monoclinic SnZnCu2Te3Se (Cm, #8) by HSE06 with spin-orbit coupling where it matters, at 300 K → valence-band DOS effective mass m_d* from HSE06 0.37 m0
rhombohedral ordered Ga0.5Al0.5Sb (R3m, #160) by HSE06 with spin-orbit coupling where it matters, at 300 K → valence-band DOS effective mass m_d* from HSE06 0.46 m0
rhombohedral ScAuS2 (R-3m, #166) by HSE06 with spin-orbit coupling where it matters, at 300 K → valence-band DOS effective mass m_d* from HSE06 0.44 m0
tetragonal CuDyOSe (P4/nmm, #129) by HSE06 with spin-orbit coupling where it matters, at 300 K (remark: without spin-orbit coupling) → valence-band DOS effective mass m_d* from HSE06 2.23 m0
tetragonal ZnAg2GeTe4 (I-4, #82) by HSE06 with spin-orbit coupling where it matters, at 300 K → valence-band DOS effective mass m_d* from HSE06 0.32 m0
zinc-blende BeSe (F-43m) by HSE06 with spin-orbit coupling where it matters, at 300 K → valence-band DOS effective mass m_d* from HSE06 0.90 m0
rhombohedral Al4CdAs4Se (R3m, #160) by HSE06 with spin-orbit coupling where it matters, at 300 K → valence-band DOS effective mass m_d* from HSE06 0.63 m0
rhombohedral Th3AsN3 (R-3, #148) by HSE06 with spin-orbit coupling where it matters, at 300 K → valence-band DOS effective mass m_d* from HSE06 6.49 m0
orthorhombic CuLuSrS3 (Cmcm, #63) by HSE06 with spin-orbit coupling where it matters, at 300 K → valence-band DOS effective mass m_d* from HSE06 1.12 m0
cubic Y2Se3 (Ia-3, #206), carriers: holes by HSE06 with spin-orbit coupling where it matters, at 300 K → valence-band DOS effective mass m_d* from HSE06 1.38 m0
AgCu3Al4Se8 (P1) by HSE06 with spin-orbit coupling where it matters, at 300 K → valence-band DOS effective mass m_d* from HSE06 0.79 m0
triclinic SnZnCu2SeS3 (P1, #1) by HSE06 with spin-orbit coupling where it matters, at 300 K → valence-band DOS effective mass m_d* from HSE06 0.95 m0
Cu2HgGeTe3Se (Cm) by HSE06 with spin-orbit coupling where it matters, at 300 K → valence-band DOS effective mass m_d* from HSE06 0.33 m0
tetragonal HgAg2SiTe4 (I-42m, #121) by HSE06 with spin-orbit coupling where it matters, at 300 K → valence-band DOS effective mass m_d* from HSE06 0.36 m0
monoclinic BaAs2P (C2/m, #12), carriers: holes by HSE06 with spin-orbit coupling where it matters, at 300 K → valence-band DOS effective mass m_d* from HSE06 0.54 m0
monoclinic BeP2 (C2/c, #15) by HSE06 with spin-orbit coupling where it matters, at 300 K → valence-band DOS effective mass m_d* from HSE06 0.66 m0
Ga5As3Te3 (Cm), carriers: holes by HSE06 with spin-orbit coupling where it matters, at 300 K → valence-band DOS effective mass m_d* from HSE06 0.35 m0
monoclinic Cu3AsSeS3 (Cm, #8) by HSE06 with spin-orbit coupling where it matters, at 300 K → valence-band DOS effective mass m_d* from HSE06 1.02 m0
BaYCuTe3 (Cmcm) by HSE06 with spin-orbit coupling where it matters, at 300 K → valence-band DOS effective mass m_d* from HSE06 0.36 m0
monoclinic IrSbSe4 (C2/m, #12) by HSE06 with spin-orbit coupling where it matters, at 300 K → valence-band DOS effective mass m_d* from HSE06 0.76 m0
HfSe2S (P21/m) by HSE06 with spin-orbit coupling where it matters, at 300 K → valence-band DOS effective mass m_d* from HSE06 2.90 m0
tetragonal Pt2BaS3 (P41212, #92) by HSE06 with spin-orbit coupling where it matters, at 300 K → valence-band DOS effective mass m_d* from HSE06 1.24 m0
TlBSe3 (Cc) by HSE06 with spin-orbit coupling where it matters, at 300 K → valence-band DOS effective mass m_d* from HSE06 1.25 m0
monoclinic SnCdSbP (Cc, #9) by HSE06 with spin-orbit coupling where it matters, at 300 K → valence-band DOS effective mass m_d* from HSE06 0.24 m0
HgZn4Se5 (R3m) by HSE06 with spin-orbit coupling where it matters, at 300 K → valence-band DOS effective mass m_d* from HSE06 0.81 m0
cubic RhBiS (P213, #198) by HSE06 with spin-orbit coupling where it matters, at 300 K → valence-band DOS effective mass m_d* from HSE06 1.25 m0
tetragonal ordered CdTe0.2S0.8 (I-4, #82), carriers: holes by HSE06 with spin-orbit coupling where it matters, at 300 K → valence-band DOS effective mass m_d* from HSE06 0.95 m0
orthorhombic AlZn2O2N (Cmc21, #36), carriers: holes by HSE06 with spin-orbit coupling where it matters, at 300 K → valence-band DOS effective mass m_d* from HSE06 2.32 m0
tetragonal Hg2CuBSe4 (I-4, #82) by HSE06 with spin-orbit coupling where it matters, at 300 K → valence-band DOS effective mass m_d* from HSE06 0.45 m0
orthorhombic GaAgTeSe (I212121, #24) by HSE06 with spin-orbit coupling where it matters, at 300 K → valence-band DOS effective mass m_d* from HSE06 0.41 m0
BeGeAs2 (I-42d) by HSE06 with spin-orbit coupling where it matters, at 300 K → valence-band DOS effective mass m_d* from HSE06 0.42 m0
triclinic ordered AgIn0.5Ga0.5Se0.5S1.5 (P1, #1) by HSE06 with spin-orbit coupling where it matters, at 300 K → valence-band DOS effective mass m_d* from HSE06 0.98 m0